Computed values

monoclinic lanthanum copper titanium oxide La2CuTiO6 (No. 14) / r2SCAN+U / largest sphere-integrated spin magnetic moment: 0.72 Bohr magnetons / E(best non-AM order) − E(best AM order): -4.2 meV per magnetic atom
monoclinic PuBa2SbO6 (No. 12) / r2SCAN+U / principal EFG component V_zz at the Ba site: -2.99 ×10²¹ V/m² / η of the EFG at Ba: 0.72 / magnitude of e²qQ/h at the Ba site: 17.0 MHz / max. NQR freq. (Ba): 9.23 MHz / principal EFG component V_zz at the Sb site: -1.39 ×10²¹ V/m² / η of the EFG at Sb: 0.25